- Fe3GaSn2 in P6/mmm, No. 191, neutral V_Sn, 36 atoms per supercell, pure elements as reference: r2SCAN+rVV10 (remark: doubtful: it includes the strain energy of another functional's geometry) formation energy 2.21 eV
- WMoS3Se in Pm: rev-vdW-DF2 (remark: doubtful) me* 0.61 m₀
- Mg7Au in Fm-3m: r2SCAN+rVV10 (remark: doubtful) density of states within about 0.4 eV of the Fermi energy 0.454 states/eV per atom
- Rh2Al5 in P63/mmc, No. 194, Pd_Al (next to 8 Al and 4 Rh), 1 in every 20 substituted: HSE06 density of states within about 0.4 eV of the Fermi energy 0.255 states/eV per atom
- Zr2ZnSi in Amm2, No. 38, neutral V_Zr (next to 4 Si and 3 Zn), 28 atoms per supercell, pure elements as reference: r2SCAN+rVV10 formation energy 4.54 eV
- Sc3CuZn3Si2 in P31m, No. 157, Sn_Si, 1 in every 6 substituted: r²SCAN density of states within about 0.4 eV of the Fermi energy 0.292 states/eV per atom
- NbW3 in Fm-3m, neutral Nb-on-W antisite (next to 4 Nb and 4 W), 32-atom cell: PBEsol density of states within about 0.4 eV of the Fermi energy 0.434 states/eV per atom
- LaGa3Al in I4mm, No. 107: r2SCAN+SOC density of states within about 0.2 eV of the Fermi energy 0.330 states/eV per atom
- Hf2SnGeO8 in Pmmm, No. 47, neutral V_O (site 1 of 6), 24 atoms per supercell, pure elements as reference: MACE-MPA-0 (machine-learned potential) formation energy 4.10 eV
- CaTaPd6 in P4/mmm, No. 123, neutral H_i, 32 atoms per supercell, pure elements as reference: r²SCAN (remark: doubtful) formation energy -0.12 eV
- Ga2BP3 in P3m1, No. 156, neutral V_Ga (site 4 of 4), 48 atoms/cell: r²SCAN average outward displacement of the defect's nearest neighbors -0.125 Å, maximum host-atom displacement 0.192 Å
- Cs2SeO3 in P-3m1: r2SCAN-L calculated band gap 4.37 eV
- FeCo5Al4 in P4/mmm, No. 123, (110) slab, 4.0 Å slab: r²SCAN (remark: doubtful) surface energy σ 2.36 J/m2
- Ti4TaAl5 in P2/m: optB88-vdW calculated band gap 0.00 eV
- TaCuAl6 in P4/mmm, No. 123, Zn_Cu, 1 in every 4 substituted: SCAN+rVV10 (remark: doubtful: it includes the strain energy of another functional's geometry) substitution energy E_sub 0.42 eV
- SrAg2GaSi, thin (100)-oriented layer, ~9 Å thick, indexed on the ordered crystal's axes: HSE06 density of states within about 0.2 eV of the Fermi energy 0.248 states/eV per atom
- La5TlSe2S2 in Cm, No. 8: PET-MAD-S 1.6 (machine-learned potential) polycrystalline transverse sound velocity 2.242 km s⁻¹, Debye temperature ΘD from the average sound velocity 244.9 K
- Sr3Si5 in P31m: HSE06 density of states within about 0.4 eV of the Fermi energy 0.258 states/eV per atom
- PdGeS in Pca21, No. 29: r²SCAN unit cell dimension a 5.909 Å, lattice constant b 5.969 Å, cell parameter along the c axis 5.872 Å
- Ce4CuPt3In2 in Amm2, No. 38: r²SCAN calculated band gap 0.00 eV
- Ti4TaW13 in Cm, No. 8, intermediate pair: CHGNet 0.3.0 (machine-learned potential) (remark: doubtful: the cells may differ in a second way, such as a distortion that only some of them made, so their differences needn't come from the stated change) pair association energy (negative favors association) 0.111 eV
- AgCd2AlO4 in I-42m, No. 121, (100) slab, 12.6 Å slab: PBEsol IP 6.75 eV
- Sc4PdNi3 in R-3m, No. 166: PBEsol mean atomic volume 15.8 Å³/atom
- AuPd2InSn2, thin (10-10)-oriented layer, ~12 Å thick, indexed on the ordered crystal's axes: rev-vdW-DF2 density of states within about 0.2 eV of the Fermi energy 0.378 states/eV per atom
- ZrAuCu4 in F-43m, No. 216, neutral Cu_Zr, 24 atoms per supercell, pure elements as reference: PBEsol formation energy 2.56 eV
- FeCoGa in I4mm, No. 107, (100) slab, 5.7 Å slab: PBEsol+DMFT largest long-lived d-shell local moment in the paramagnetic state 2.379 μ_B, instantaneous d-shell moment (maximum over sites) 2.624 μ_B
- Ti3Ga2N in P4132: HSE06 formation energy -0.99 eV/atom
- Ba2F2BrI in P4mm, No. 99, neutral V_F, 24 atoms/cell: HSE06 calculated largest energy gap near the Fermi level 3.503 eV, calculated HOMO-LUMO energy gap ΔEHL 1.299 eV, cell spin magnetic moment 1 μ_B, maximum spin magnetic moment on a single atom 0.040 μ_B
- rhombohedral perovskite LaCuO3, Ra_La, dopant: Ra, 25%: r²SCAN density of states within about 0.4 eV of the Fermi energy 0.276 states/eV per atom
- Nb3MoRu2, thin (010)-oriented layer, around 13 Å thick, {110} surface in the parent cubic setting, substitutional Rh on the outermost Ru sites: HSE06 work function Φ 4.50 eV
- TiRu3RhAl3 in P4mm, (110) surface, 8.5 Å film: HSE06 density of states within about 0.2 eV of the Fermi energy 0.360 states/eV per atom
- Ti2Rh5Si in Pbam, neutral Rh-on-Si antisite, 32-atom cell, from the pure elements: r²SCAN formation energy 3.09 eV